At the MGGAC level, La2Ir3RhGe4 in P-4m2 (at p = 20 GPa) (remark: doubtful: the k-mesh, or the interpolation on it, may be too coarse) shows a density of states N(E) averaged over approximately EF ± 0.2 eV of 0.520 states/eV per atom.